Calculated properties

| Formula | Case | Theory | Remark | Result |
|---|---|---|---|---|
| the reaction HCl* + O* → OH* + Cl* on Ru(0001) | - | harmonic transition-state theory on r2SCAN+rVV10//rev-vdW-DF2 | the same calculation in rev-vdW-DF2 missed its lab check on barriers; a lower minimum lies just before the saddle | log10 of the forward rate constant in s⁻¹ at 200 °C, per site at unit coverages 12.9; log10 of the forward rate constant in s⁻¹ at 300 °C, per site at unit coverages 12.7; log10 of the forward rate constant in s⁻¹ at 400 °C, per site at unit coverages 12.5 |
| wurtzite AlN with 12.5% Zn on the cation sublattice compensated by V_N on 4.17% of N sites | unstressed, disorder represented by a single Al42Zn6N46 quasirandom cell | r2SCAN+rVV10 | - | ε_⊥^S (static, E ⊥ c) 7.96; ε_33^S (static) 9.60 |
| reduced-density amorphous InGaZnO4 (ρ = 5.53 g cm⁻³) | Ga atom (bonded to 4 O; 3.04 Å from the defect) at an O vacancy holding one H (charge -1; as H on metal; the missing O was bonded to 2 In, 1 Ga and 1 Zn; nearest metals Zn at 1.6 Å, In at 2.0 Å, In at 2.7 Å, Ga at 3.3 Å and Zn at 3.4 Å) | LAK on r2SCAN geometries | such values missed their lab check; a learned potential made the glass; metals trap two of the electrons, and in HSE06 such forms are almost never as stable as charge +1; includes a lasting rearrangement of the glass | NQCC C_Q for Ga-71 -20.8 MHz |
| H at an interstitial site in amorphous In-Ga-Zn oxide (In:Ga:Zn = 10:1:1 at. ratio) | averaged over sites | DD-PBE0 + transition-state theory with r2SCAN prefactors | a learned potential made the glass; not checked against measurements | log10 proton-transfer rate constant (s⁻¹) at 100 °C, O–H···O → O···H–O, lowest-barrier hop, q = +1 4.7; log10 proton-transfer rate constant (s⁻¹) at 250 °C, O–H···O → O···H–O, lowest-barrier hop, q = +1 7.1; log10 proton-transfer rate constant (s⁻¹) at 400 °C, O–H···O → O···H–O, lowest-barrier hop, q = +1 8.4 |